DFT results

Calculations on monoclinic Y3AuGa3 (space group C2/m, #12) with DFT-r2SCAN yield a heat of formation of -0.82 eV/atom.